Computed values

orthorhombic InScGaN3 (Imm2)
functional: DFT-r2SCAN
conduction-band effective mass: 0.17 m₀

Cd3Sc3P3SeS2 (Cm)
functional: DFT-r2SCAN
remark: doubtful
conduction-band effective mass: 0.59 m₀

orthorhombic Lu2S2Te (Immm)
functional: revTPSS
conduction-band effective mass: 0.32 m₀

orthorhombic Sn2CaTe3 (Immm)
functional: DFT (LDA)
conduction-band effective mass: 0.12 m₀

rhombohedral KSbF6 (R-3)
functional: MS-B86bl
conduction-band effective mass: 1.04 m₀

SrCaTe6 (P-4)
functional: r2SCAN+SOC
conduction-band effective mass: 0.35 m₀

monoclinic ordered Mg0.2Zn0.8Se0.8Te0.2 (Cm)
functional: DFT-PBEsol
conduction-band effective mass: 0.11 m₀

triclinic ordered In0.5Al0.25Ga0.25S (P1)
functional: DFT-r2SCAN
conduction-band effective mass: 0.33 m₀

orthorhombic Al2S2Se (Imm2)
functional: BEEF-vdW
conduction-band effective mass: 0.43 m₀

tetragonal TiMgCs2Te4 (I-42m)
functional: DFT (LDA)
conduction-band effective mass: 1.06 m₀

K2NaI2Br (Immm)
functional: DFT-r2SCAN
conduction-band effective mass: 0.34 m₀

rhombohedral ordered SnP0.5As0.5 (R3m)
functional: TM
conduction-band effective mass: 0.37 m₀

tetragonal Zn2AcPN4 (I-42m)
functional: DFT-r2SCAN
conduction-band effective mass: 0.27 m₀

orthorhombic ordered CsLi2P0.5Sb0.5 (Pmm2)
functional: DFT-PBEsol
conduction-band effective mass: 0.25 m₀

monoclinic Bi3SbSe2Te4 (Pm)
functional: r2SCAN+D3(BJ)
conduction-band effective mass: 0.11 m₀

orthorhombic AgCs3O2 (Ibam)
functional: r2SCAN+D3(BJ)
conduction-band effective mass: 0.70 m₀

rhombohedral La6TeS12 (R-3)
functional: DFT-HSE06
conduction-band effective mass: 0.44 m₀

rhombohedral ordered Sr0.5Ca0.5SO4 (R-3)
functional: r2SCAN+D4
conduction-band effective mass: 0.48 m₀

CsTl2I3 (P-3m1)
functional: rSCAN
conduction-band effective mass: 0.42 m₀

Pt3S4Se2 (P3m1)
functional: DFT-r2SCAN
conduction-band effective mass: 0.26 m₀

trigonal ordered Na0.5Rb0.5TaS2 (P-3m1)
functional: DFT-r2SCAN
conduction-band effective mass: 0.87 m₀

triclinic AlInCaCl5F (P1)
functional: DFT (LDA)
conduction-band effective mass: 0.87 m₀

monoclinic Ga2BAlN3P (Pm)
functional: TASK
conduction-band effective mass: 0.27 m₀

monoclinic Bi3AgO6 (P2/m)
functional: HSE03
conduction-band effective mass: 1.00 m₀

CdZn3O4 (P-4m2)
functional: DFT-PBEsol
conduction-band effective mass: 0.08 m₀

hexagonal CsIBr2 (P63/mmc)
functional: SCAN
conduction-band effective mass: 1.23 m₀

hexagonal NaICl2 (P63/mmc)
functional: DFT-PBEsol
conduction-band effective mass: 0.56 m₀

monoclinic La3H2FCl6 (Cm)
functional: r2SCAN+rVV10
remark: doubtful
conduction-band effective mass: 6.61 m₀

orthorhombic TiSnHf2O8 (Cmm2)
functional: MVS
remark: doubtful
conduction-band effective mass: 1.42 m₀

tetragonal InLiO2 (I-42d)
functional: r2SCAN+D3(BJ)
conduction-band effective mass: 0.34 m₀

triclinic ordered In0.75Ga0.25TeI (P1)
functional: HSE06+D3(BJ)
conduction-band effective mass: 0.42 m₀

Na2PtI6 (R-3)
functional: rVV10
conduction-band effective mass: 1.38 m₀